Calculations on La3Ag3Ga (C2/m) with r2SCAN meta-GGA yield a net magnetization of 0.06 μB per atom.

With r2SCAN meta-GGA, we obtain for La3Cu2Zn (P4/mmm) a ΔEf of -0.18 eV/atom.

With r2SCAN meta-GGA, we obtain for Ba2RhSbO6 (Fm-3m) a Pugh ratio (K/G) of 1.62, a longitudinal sound velocity vL of 6.26 km/s, a transverse sound velocity of 3.65 km/s, a vm of 4.04 km/s, a ΘD of 507 K and a minimum lattice thermal conductivity κ_min of 1.3 W/m-K.

With r2SCAN meta-GGA, we obtain for La5MgIn6 (Immm) a plasma energy ħω_p of 2.81 eV, a √⟨v_F²⟩ of 4.03 ×10⁵ m/s, a resistivity–mean free path product (ρλ) of 27.8 ×10⁻¹⁶ Ω m², a min. plasma freq. of 2.33 eV, a Drude plasma energy (maximum over directions) of 3.46 eV and a product of resistivity and electron mean free path along the most favourable axis of 19.4 ×10⁻¹⁶ Ω m².